Simulation summary

[r2SCAN+rVV10] one Ar atom on free-standing monolayer 1H-WS2 with two S vacancies, one in each face and as close as they can be, at the transition state for passing through (remark: bonds of the sheet break open; new bonds form within the sheet; an electronic state is unsure): sheet distortion energy ΔE_dist = 5.57 eV, net spin moment = 0.00 μ_B
[rev-vdW-DF2//r2SCAN+rVV10] bare Cu(111), reaction [C2F3O2]* + Ru(tmm)(CO)3 → [C2F3O2]Ru(tmm)(CO)2* + CO (Ru(tmm)(CO)3 = tricarbonyl(trimethylenemethane)ruthenium) at a full inhibitor layer of CF3COOH (bound by CF3COOH → C2O2F3* + ½ H2; 6.1 per nm²), less one molecule per cell,, 1.48 nm² cell (remark: not checked against measurements): final-state energy with products adsorbed, relative to reactants at infinite separation = 2.01 eV, reaction energy to the fully separated products, referenced to the separated reactants = 2.03 eV
[r2SCAN+rVV10 in VASP] Al_4 cluster on monolayer WS2, no reaction with the surface (remark: this method missed its lab check): energy of the heaped or upright form less the flat-lying form = 0.60 eV
[PBEsol ΔSCF on r2SCAN+rVV10 geometries] amorphous InGaZnO4 with a surface OH density of 6.9 nm⁻², C atom (bonded to 3 H and Al; C-Al 2.00 Å; one of 2 alike) of intact adsorbed AlMe3, coverage = 0.86/nm2 (remark: not checked against measurements; one small patch, and a learned potential made the glass; the surface is metastable, as it has a lower form; at best metastable, as a reacted form is lower): chemical shift of the carbon 1s binding energy relative to carbon bound to 3 H and Al in vapour-phase trimethylaluminium = -1.65 eV
[r2SCAN on HSE06 geometries] 4H-SiC in P63mc, hexagonal, Co incorporated on the Si sublattice, 4H polytype, charge 0, spin 1/2, on the hexagonal site of Si, about Cs symmetry, nucleus: Si with 4 C at 1.88 to 1.90 Å, 3.06 Å from the atom with the most spin, mean of 4 alike (remark: may be spin-contaminated): spin-up minus spin-down electron count in the atom's Voronoi cell = 0.002 electrons
[one-shot HSE06 on r2SCAN+rVV10 orbitals and geometries] a free-standing (001) film of 6 cation layers cut from polar orthorhombic (Pca21) HfO2, polar axis c, 1×2 cell, with 3 × (OH⁻ added on the positive face and H⁺ added on the negative face) per 52 Å² cell (remark: not checked against measurements; includes the effect of the field from its faces' net charge; rough, as the bare film leaves this phase): H2O adsorption energy per pair of charges placed on the faces, relative to the clean slab (negative if exothermic) = -1.254 eV
[transition-state theory on HSE06-D3(BJ)//r2SCAN+rVV10] native oxide of tungsten, modeled as amorphous WO3 with 4.1 OH per nm², reaction O-H* + Ru(EtCp)(NC4H4) → O-Ru(EtCp)* + pyrrole (Ru(EtCp)(NC4H4) = (ethylcyclopentadienyl)(pyrrolyl)ruthenium), lateral cell area 1.46 nm², under 10 Pa of gas (remark: r2SCAN+rVV10 missed its lab check on sticking probabilities; one patch of a glass that a learned potential made): activation energy of the reaction from the adsorbed state, from the local Arrhenius slope at 250 °C = 0.54 eV, lg(k/s⁻¹) for the reaction starting from the adsorbed state, 250 °C = 8.0, base-10 logarithm of the reverse rate coefficient in s⁻¹ at 250 °C = 11.8, log10 of the fraction of impinging molecules that react at 250 °C = 0.0
[RPBE//rev-vdW-DF2] Al(CH2CHCH2)I2* → Al(CH2CHCH2)I* + I* on Al/Ni-terminated NiAl(110) (remark: a bond is so stretched that an adsorbate may be little more than its pieces): activation energy from the adsorbed reactant = 0.13 eV
[r²SCAN] clean, flat (110) facet of CrB-structured CaSi with Si termination, terminated with the top layer 0.57 Å above the next ((Si)) layer, (1×1) surface cell (remark: not checked against measurements): interband reflection fraction for electrons = 0.00
[PBE0-D3(BJ)] gaseous TaCl5(AsH3): dipole moment of the molecule, μ = 3.45 D, highest occupied molecular orbital eigenvalue, ε_HOMO = -8.55 eV, theoretical HOMO–LUMO gap = 5.24 eV, E_ZPE = 81.6 kJ/mol, S°(298 K) = 469 J/(mol K), calculated harmonic wavenumber of the strongest IR absorption band = 358 cm-1
[r2SCAN+rVV10] monoclinic (P21/c) ZrO2, clamped to the polar phase's (001) plane at -3% biaxial strain, in its own lowest orientation (remark: not checked against measurements): shortest pseudocubic lattice parameter = 4.909 Å, intermediate pseudocubic lattice constant = 5.113 Å, longest pseudocubic lattice parameter = 5.405 Å
[HSE] Al2O3 on InGa3Zn2O8 (both amorphous), Ga atom (bonded to 4 O at 1.83 to 1.90 Å; 5.6 Å into the amorphous InGa3Zn2O8 from the interface) in a stack (remark: one small model of the interface): q_IAO(Ga) in the ground state = 1.10 e
[transition-state theory on r2SCAN+rVV10] bare W(110) surface, reaction HfCp(NMe2)3 → C11H22HfN3* + H* (by C-H scission; HfCp(NMe2)3 = (cyclopentadienyl)tris(dimethylamido)hafnium) at a full inhibitor layer of benzotriazole (bound by benzotriazole → C6H5N3*; 2.0 per nm²), less one molecule per cell,, lateral cell area 1.48 nm², under 10 Pa of gas (remark: not checked against measurements; assumes that the H is carried off; with estimated vibrations): log10(net TOF / s⁻¹) at 150 °C, without competing reactions = -0.3, log10(net TOF / s⁻¹) at 250 °C, without competing reactions = 2.3, log10(net TOF / s⁻¹) at 350 °C, without competing reactions = 3.6
[HSE06 on r2SCAN+rVV10 geometries] rutile TiO2, P42/mnm structure, (001) layer retaining 50% of its full misfit strain on RhO2 (remark: not checked against measurements): theoretical band gap E_g = 3.4 eV
[HSE] Hf0.5Zr0.5O2 in the polar orthorhombic Pca2_1 structure doped with Si at 3.12% of cation sites and containing uncompensated O vacancies at 3.12% of O sites, zero stress, single Zr16Hf15SiO62 SQS, single domain, axis 1 ∥ long axis, axis 3 ∥ P (fluorite reference) (remark: not checked against measurements): elastic constant C11 = 338 GPa, elastic constant C22 = 369 GPa, elastic constant C33 = 380 GPa, elastic constant C23 = 119 GPa, elastic constant C13 = 95 GPa, elastic constant C12 = 118 GPa
[r2SCAN + transition-state theory with r2SCAN vibrations] Ni adatom on the Ni/Si-terminated (010) surface of MnP-type NiSi, ideal bulk-truncated surface (remark: this method missed its lab check on pure metals' adatoms; its lowest form is Si vacancy plus Si on Ni's site plus 2 × Ni adatom; this ideal face wouldn't be stable in equilibrium): log10[D_d (cm²/s)] across [100] at T = 300 °C = -13.4
[optB88-vdW//rev-vdW-DF2] the reaction cyclo[C(CH3)(NCH3)N(CH3)Si]* → SiC(CH3)(NCH3)2* on Ru(10-11) (remark: not checked against measurements; a pose with a barely broken bond is lower): ΔE_r (each adsorbed species calculated separately) = 0.71 eV
[optB86b-vdW on r2SCAN geometries] cubic NbC (niobium carbide) in Fm-3m, cubic, vacancy-mediated migration of Mo, replacing niobium, with a niobium-site vacancy as its partner (remark: not checked against measurements): E_b(solute–vacancy), with E_b > 0 for attraction = 0.12 eV
[r2SCAN+rVV10] tetragonal (P42/nmc) HfO2 with Ti on 18.8% of the cation sites, stress-free, one quasi-random Hf26Ti6O64 cell (remark: not checked against measurements; the tetragonal cell is distorted, and is tetragonal only on average): shortest pseudocubic lattice parameter = 5.016 Å, intermediate pseudocubic lattice constant = 5.016 Å, longest pseudocubic lattice parameter = 5.219 Å
[r2SCAN with HSE06 band edges] cubic SrTiO3 in Pm-3m, interstitial B, with the pure elements as reservoirs (remark: a lower state may be missing; not checked against measurements): formation energy (E_F = E_g/2) = -3.00 eV, lowest-formation-energy charge state at midgap = 3 e
[ωB97M-V/SMD//B3LYP-D4] the first transition state in the aqueous cleavage of the Si-N bond of Si(NH2)2F-NHSiH3 (a cluster model of silicon nitride) by water (helped by H2PO4⁻), 3 further explicit waters, etchant at 1 mol/L, associative path; at this point: Si-O forms: Wiberg bond index of the Si–N bond to the leaving group = 0.79, intrinsic atomic orbital (IAO) charge on the Si center = 1.86 e, IAO-derived partial atomic charge on the N being displaced = -1.20 e, Wiberg index of the developing Si···O bond = 0.10
[RPBE] Mg at the Σ5 symmetric tilt grain boundary on the (310) plane with [001] tilt axis in fcc Al, solute concentration at the boundary of 1 atom/1.01 nm² (remark: only its sign in r2SCAN was checked against measurements): Rice-Wang embrittlement energy per solute atom, signed negative for embrittlers and positive for cohesion enhancers, solute at its lowest-energy site on either fracture surface = 0.18 eV
[HSE06 + Boltzmann transport with a constant mean free path] orthorhombic Al2Ti intermetallic in Cmmm, orthorhombic, r²SCAN meta-GGA geometry, axes labelled b, c, a from longest to shortest (remark: not checked against measurements): relative resistivity change in a transverse magnetic field (orbital effect, averaged over three axes, B times mean free path of 100 T nm) = 2.3 %, relative resistivity change in a transverse magnetic field (orbital effect, averaged over three axes, B times mean free path of 1000 T nm) = 48 %, longitudinal orbital MR ratio [ρ(B) − ρ(0)]/ρ(0) at Bℓ = 100 T nm, three-axis mean = 1.1 %, longitudinal orbital MR ratio [ρ(B) − ρ(0)]/ρ(0) at Bℓ = 1000 T nm, three-axis mean = 16 %
[PBE0-D3(BJ)] the gas-phase reaction B(tBu)Cl2 → BCl2 + tBu: initial-state B-C bond length for the ligand that is lost = 1.572 Å, total Mayer-Wiberg bond order to the leaving ligand = 0.95, relaxed force constant of the bond that breaks = 352 N/m, net charge on the dissociating ligand in the undissociated reactant from Bader analysis = -0.57 e, ΔE_elec for dissociation into unrelaxed fragments = 445 kJ/mol
[DFT-LDA] perovskite-type PbSnO3, R3c phase, no external stress, a ≤ b ≤ c in pseudocubic notation (remark: not checked against measurements): mean polar displacement Δ_Sn along a = 0.086 Å, polar displacement parallel to b averaged over tin sites = 0.086 Å, site-averaged Sn polar displacement δ_c = 0.086 Å
[r²SCAN] N on O's site in amorphous In-Zn oxide (In:Zn = 1:2), charge -1, as a nitride ion, with N bonded to Zn at 1.87 Å, Zn at 1.93 Å, Zn at 1.95 Å, In at 2.08 Å (remark: a learned potential made the glass): harmonic frequency of the defect's highest localized mode with the host clamped = 654 cm-1, AIM charge q(N) of that atom = -1.51 e
[non-spin-polarized r2SCAN+rVV10//rev-vdW-DF2 in VASP] the reaction CH3N* → CH2N* + H* on RuAl(100) (remark: the same calculation in rev-vdW-DF2 missed its lab check; these minima needn't be the lowest): forward E_b with the local minimum just ahead of the TS on the path as initial state = 0.708 eV, reverse reaction barrier, E_b,rev, from the minimum reached by downhill relaxation from the TS to the product side = 0.248 eV
[HSE06 on r2SCAN geometries] α-cristobalite SiO2(101) with 4.9 F per nm², recoil ejection of O from the surface, kick along the outward normal to the O atom, which has 2 O-Si bonds to the surface and lies 1.42 Å below the highest atom, 1.63 nm² cell at 0 K (remark: not checked against measurements): energy required to fully detach neutral O without re-optimisation of any atomic positions = 9.27 eV
[HSE06 (relaxed in HSE06)] interstitial H in a non-crystalline In-Ga-Zn mixed oxide (In:Ga:Zn = 5:1:3 by moles of metal), number of atoms: 168, sample index: 1, Fermi level: CBM, reference: ½H2 (remark: a learned potential made the glass; not checked against measurements): ΔE_f of the most stable configuration among the sites, q = +1 = -1.30 eV, formation energy E_f at the most favorable site for charge -1, with the -1 state restricted to the hydride = 0.53 eV, minimum E_form over sites (q = -1, hydroxyl next to 2 trapped electrons) = 0.51 eV
[RPBE//rev-vdW-DF2] the reaction Ni(iPr-amd)2* + H* → Ni(iPr-amd)* + HiPr-amd* on Ni-terminated δ-Ni2Si(100) (axes b < a < c), HiPr-amd: N,N'-diisopropylacetamidine, iPr-amd: N,N'-diisopropylacetamidinate (remark: this method puts whole depositions too far uphill): ΔE_r (each adsorbed species calculated separately) = -1.98 eV
[r2SCAN+rVV10] hydrogen substituted on the oxygen site at the 180° domain wall on (010) in ferroelectric Pca2_1 HfO2, same tetragonal distortion in both domains, no polar-layer offset, q = +1, defect at nonpolar parent coordinates (0.25, 0.25, 0.25), 4-coordinate O site, 53 Å² of DW per defect, DW motion without O leaving its cation tetrahedron (remark: not checked against measurements; uncorrected for its images' field, which can attract the wall): domain-wall step barrier through the defect, easier direction = 0.076 eV, harder-direction activation barrier for a domain-wall step across the defect = 0.447 eV, overall activation energy for the domain wall to cross the defect, easier direction = 0.724 eV, highest overall energy barrier for domain-wall motion past the defect in the harder direction = 0.725 eV
[r2SCAN with semicore states] amorphous gallium zinc oxide with an atomic Ga:Zn ratio of 1:1, O atom (bonded to 3 Ga at 1.90 to 1.95 Å), defect-free, melt-quenched sample 2 (remark: such values missed their lab check; a learned potential made the glass): ¹⁷O quadrupolar coupling constant C_Q = 6.08 MHz